{"formula": "free-standing Hf0.5Zr0.5O2 slab (parent phase: monoclinic P21/c, orientation: (111), cation layers: 10)", "case": "alternating Hf and Zr planes, bare surfaces", "xc": "r²SCAN+rVV10", "remark": "not checked against measurements", "bond length averaged over cation layer 7 counting inward from the surface with the higher vacuum level E_vac [Å]": 2.134, "bond length averaged over cation layer 8 counting inward from the surface with the higher vacuum level E_vac [Å]": 2.133, "bond length averaged over cation layer 9 counting inward from the surface with the higher vacuum level E_vac [Å]": 2.130, "bond length averaged over cation layer 10 counting inward from the surface with the higher vacuum level E_vac [Å]": 2.109}
{"formula": "CH3NC(CH3)NCH2 adsorbate on the Al/Co-terminated CoAl(110) facet", "xc": "RPBE//rev-vdW-DF2", "remark": "the same calculation in rev-vdW-DF2 missed its lab check on binding energies", "ΔG_ads (harmonic approximation, 200 °C, 10 Pa) [eV]": 0.39, "ΔG_ads (harmonic approximation, 300 °C, 10 Pa) [eV]": 0.72, "ΔG_ads (harmonic approximation, 400 °C, 10 Pa) [eV]": 1.05}
{"formula": "SiOCH, modeled as methylated amorphous SiO2 with 2.8 Si-CH3 and 1.4 OH per nm²", "case": "reaction PhCOOH → C7H5O2* + H* (by O-H scission, opening one of the surface's Si-O bonds; PhCOOH = benzoic acid), A = 1.45 nm² per cell", "xc": "ωB97M-V//r²SCAN+rVV10", "remark": "r2SCAN+rVV10 missed its lab check on barriers; one patch of a glass that a learned potential made; the slab may have a lower form", "transition-state energy relative to the adsorbed state [eV]": 1.71, "transition-state energy referenced to the reactants at infinite separation [eV]": 0.80}
{"formula": "TiN(111) with a full layer of F in place of the next N layer, with adsorbed SiH4", "case": "undissociated, 1.08 molecules/nm²", "xc": "r²SCAN+rVV10", "remark": "an idealized termination", "net atoms-in-molecules (Bader) charge on the adsorbate [e]": 0.02, "adsorbate-induced work-function shift, Δφ [eV]": 0.02}